{"formula": "tetragonal cobalt rhenium oxide (Co2ReO6)", "sg": "P42nm, #102", "xc": "r²SCAN+U", "theoretical min. direct gap [eV]": 1.17}
{"formula": "tetragonal cadmium indium gallium telluride (CdInGaTe4)", "sg": "I-4, #82", "xc": "HSE06+D3", "theoretical min. direct gap [eV]": 1.89, "mass per unit volume [g cm⁻³]": 6.03, "E_compound − E_competing phases [meV atom⁻¹]": -6}
{"formula": "Na2MgSc2S5", "sg": "R3m", "xc": "r²SCAN+rVV10", "mass per unit volume [g cm⁻³]": 2.71, "E_compound − E_competing phases [meV atom⁻¹]": 32, "cohesive energy of the solid [eV per atom]": 4.72}
{"formula": "cubic Ge1 Mn2 O4", "sg": "Fd-3m, #227", "xc": "r²SCAN", "atomic volume [Å^3/atom]": 11.1}
{"formula": "ZrOsB", "sg": "P-62m", "xc": "r²SCAN", "G [GPa]": 166.1, "tensile modulus [GPa]": 411}
{"formula": "rhombohedral Al1 C2 Na1 O6", "sg": "R-3, #148", "xc": "HSE", "theoretical min. direct gap [eV]": 7.48}
{"formula": "tetragonal TiAl8 intermetallic", "sg": "I4/mmm, #139", "xc": "GGA-PBE", "E_form [eV per atom]": -0.09}
{"formula": "rhombohedral bismuth scandium gallium oxide (Bi2ScGaO6)", "sg": "R3, #146", "xc": "r²SCAN+rVV10", "atomic volume [Å^3/atom]": 12.7}